Computed values

Task: estimate the r2SCAN+rVV10 result for an N atom (in C2H7Cl2HfN2; bonded to N, 2 C and Hf) of the adsorbed product of the step O-HfCl3* + Me2NNH2 → O-HfCl2(NHNMe2)* + HCl (earlier: HfCl4 binds at O-H and loses Cl as HCl) on silanol-terminated SiO$_2$ (α-cristobalite, (101) face) with 4.9 single ≡Si–OH sites per nm² (adsorption density 0.61 nm⁻²) (remark: the product may have lower forms).
Answer: d(N–N) 1.42 Å, r(N-C) 1.47 Å, r(N-Hf) 2.29 Å and height z (z = 0 at the top heavy atom of the adsorbate-free surface) 2.2 Å